First-principles data

PBE0-D3(BJ)//ωB97X-D3(BJ) predicts that the reactant complex of the gas-phase ligand exchange ZrH2Cl2 + BH3 → ZrH3Cl + BH2Cl (singlet) (remark: not checked against measurements) has an enthalpy relative to the separated reactants at 298 K of -249.6 kJ/mol.
ωB97M-V//ωB97X-D3(BJ) predicts that the reactant-side complex (gas-phase ligand exchange, RhH₂Cl + BH₃ → RhH₃ + BH₂Cl) (2S+1 = 1) (remark: not checked against measurements) has an enthalpy relative to the separated reactants at 298 K of -166.7 kJ/mol.
PW6B95-D3(BJ)//ωB97X-D3(BJ) predicts that the reactant complex of the gas-phase protolysis NbH3Cp2 + HI → NbH2Cp2I + H2 (2S+1 = 1) (remark: not checked against measurements) has an enthalpy relative to the separated reactants at 298 K of -27.8 kJ/mol.
r2SCAN-D4//ωB97X-D3(BJ) predicts that the reactant complex of the gas-phase ligand exchange MoH2(EtCp)2 + Zn(C2H5)2 → MoH(C2H5)(EtCp)2 + ZnH(C2H5) (singlet) (remark: not checked against measurements) has an enthalpy relative to the separated reactants at 298 K of -48.4 kJ/mol.
PW6B95-D3(BJ)//ωB97X-D3(BJ) (ωB97X-V for some structures) gives an intermediate complex in the ligand exchange WOF₄ + Al(C₂H₅)₃ → WO(C₂H₅)F₃ + Al(C₂H₅)₂F in the gas phase (in the singlet state, with the new bonds and those yet to be cleaved) (remark: not checked against measurements) an enthalpy relative to the separated reactants at 298 K of -74.8 kJ/mol.
PBE0-D3(BJ)//ωB97X-D3(BJ) predicts that the reactant complex of the gas-phase ligand exchange Mo(CH3)3Cl2 + Al(CH3)3 → Mo(CH3)4Cl + Al(CH3)2Cl (doublet) (remark: not checked against measurements) has an enthalpy relative to the separated reactants at 298 K of -44.8 kJ/mol.
ωB97M-V//ωB97X-D3(BJ) gives the reactant complex of the gas-phase abstraction Ru(CH2CHCHCH2)(PhEt) + O → Ru(cyclo[C(CHCH3)CHCHCHCHCH])(CH2CHCHCH2) + OH (triplet; PhEt: ethylbenzene) (remark: not checked against measurements) an enthalpy relative to the separated reactants at 298 K of -194.9 kJ/mol.
r2SCAN-D4//ωB97X-D3(BJ) predicts that the product complex of the gas-phase abstraction Rh(MeCp)(chd) + O → Rh(cyclo[CH2CHCHCHCHCH])(MeCp) + OH (triplet; chd: 1,3-cyclohexadiene) (remark: not checked against measurements) has an enthalpy relative to the separated reactants at 298 K of -289.6 kJ/mol.